Computed values

We ran DFT (PBEsol) on Hf2PdAu3 (No. 99) and found that its C33 is 340.3 GPa, its C44 is 77.46 GPa, its orientationally averaged unscreened plasma frequency is 3.448 eV, its intraband plasma frequency ω_p (E ∥ ab) is 4.108 eV, its ħω_p,c is 1.385 eV and its direction-averaged resistivity scaling figure of merit (ρ_0λ) is 23.44 10⁻¹⁶ Ω m².
We ran DFT-LDA on Heusler ScCo2Sn ((001) biaxial strain, ε = +3%) and found that its total magnetic moment per atom is 0.3 μB per atom. In experiments on unstrained ScCo2Sn (Fm-3m), the saturation moment per atom is 0.255 μB (at 4.2 or 5 K).
When Ba2NiZn (No. 160) is calculated with PBEsol+DMFT, the largest long-lived d-shell local moment in the paramagnetic state is 0.040 μ_B, the highest instantaneous on-site magnetic moment of the d electrons is 0.853 μ_B and the quasiparticle mass renormalization is 1.070.
When ZrRuSi2 (No. 166) is calculated with DFT (PBEsol), the wavenumber of the lowest-lying optical phonon at the Brillouin zone centre (negative if imaginary) is 144.8 1/cm.